We ran HSE06 on r2SCAN+rVV10 geometries on a free-standing ZrO2 slab (parent phase: monoclinic P21/c, orientation: (100), cation layers: 6) (O → NH substitution, 2 per 28 Å² on each side) (remark: not checked against measurements; sensitive to the arrangement of H; the k-mesh can miss a band edge) and found that its average bulk-based EA of the two surfaces is 1.60 eV.
We ran r2SCAN+rVV10 on a slab model of the orthorhombic Pca21 Hf0.5Zr0.5O2 (001) surface (free-standing, 4 cation layers) (polar along c, Hf and Zr ordered in alternate layers, positive face with 2 adsorbed H2O minus 1 H⁺, negative face with 2 adsorbed H2O plus 1 H⁺, all per 26 Å²) (remark: not checked against measurements; sensitive to the arrangement of H; the k-mesh can miss a band edge) and found that its bulk-referenced electron affinity (positive polarization face) is 1.49 eV and its electron affinity from the bulk CBM at the negative polar surface is 1.08 eV.
We ran one-shot HSE06 on r2SCAN+rVV10 orbitals and geometries on the 6-cation-layer brookite TiO2(100) slab in vacuum (orientation given for a 9.2 × 5.4 × 5.1 Å bulk cell, top and bottom each with 1 × (O exchanged for 2 Cl) per 28 Å²) (remark: not checked against measurements; one-shot gaps come out too wide in this compound; the k-mesh can miss a band edge) and found that its electron affinity averaged over both surfaces is 4.99 eV and its calculated band-gap energy (counting any surface states) is 3.60 eV.
When a free-standing (110) film of 10 cation layers cut from zinc blende (F-43m) GaN (4.5 x 4.5 x 4.5 Å reference cell for hkl, uncovered surfaces) is calculated with one-shot HSE06 on r2SCAN+rVV10 orbitals and geometries (remark: not checked against measurements; the k-mesh can miss a band edge), the average bulk-based EA of the two surfaces is 3.71 eV.
We ran HSE06 on r2SCAN+rVV10 geometries on a free-standing (001) film of 6 cation layers cut from tetragonal (P42/nmc) HfO2 (indexed on a 3.6 × 3.6 × 5.2 Å cell, at -1.5% biaxial strain, bare) (remark: not checked against measurements; the k-mesh can miss a band edge) and found that its average bulk-based EA of the two surfaces is 2.82 eV.
We ran one-shot HSE06 on r2SCAN+rVV10 orbitals and geometries on a free-standing (-201) film of 6 cation layers cut from β (C2/m) Ga2O3 (indexed on a 12.2 × 3.0 × 5.8 Å cell, 2×1 cell, with 2 HCl taken up on each face per 45 Å² cell) (remark: not checked against measurements; sensitive to the arrangement of H; the k-mesh can miss a band edge) and found that its average bulk-based EA of the two surfaces is 5.41 eV.
We ran one-shot HSE06 on r2SCAN+rVV10 orbitals and geometries on a free-standing α-Al2O3(0001) slab (corundum, R-3c) with 8 cation layers (4.8 x 4.8 x 13.0 Å reference cell for hkl, uncovered surfaces) (remark: not checked against measurements; the k-mesh can miss a band edge) and found that its average bulk-based EA of the two surfaces is -0.55 eV.
We ran one-shot HSE06 on r2SCAN+rVV10 orbitals and geometries on an unsupported (210) nanosheet of 19 cation layers taken from cubic rock-salt MgO (Fm-3m) (clean slab) (remark: not checked against measurements; the k-mesh can miss a band edge) and found that its average bulk-based EA of the two surfaces is -0.18 eV.